potassium lanthanum thallium iodide KLaTl$_{2}$I$_{6}$ (space group R3); DFT-PBEsol; average volume per atom 46.7 Å^3/atom
BaAg2SnS4 (space group I222); optB88-vdW; enthalpy of formation -0.93 eV/atom
barium strontium arsenide BaSrAs$_{2}$ (space group P-6m2); DFT-PBEsol; elastic stiffness constant C$_{44}$ 25.12 GPa; ν$_{H}$ 0.266; aggregate compressional wave velocity V$_{P}$ 3.783 km s⁻¹; polycrystalline shear wave velocity 2.135 km s⁻¹; Θ$_{D}$ (elastic) 221.3 K
LaInSe2 (space group Amm2); mBEEF (remark: doubtful: the gap is so narrow that the bands may be inverted); orientationally averaged effective hole mass (harmonic average) 0.315 m_e
Al$_{3}$PSb$_{2}$ (space group I-4m2), +1% biaxial strain parallel to (110); DFT-r2SCAN; relative change in the (110) interplanar spacing -0.950 %
barium bismuth oxide Ba$_{2}$Bi$_{2}$O$_{5}$ (space group P2$_{1}$/c); MACE-MPA-0+D3(BJ) (machine-learned potential); enthalpy of formation -2.14 eV/atom
magnesium cadmium sulfide MgCd$_{2}$S$_{3}$ (space group Immm); DFT-r2SCAN; average volume per atom 19.5 Å^3/atom
AuAsTe$_{4}$ (space group C2/m), +1.5% axial strain in the [100] direction; MACE-MPA-0 (machine-learned potential) (remark: without LO-TO splitting); highest phonon wavenumber at q = 0 (without LO–TO splitting) 140 cm-1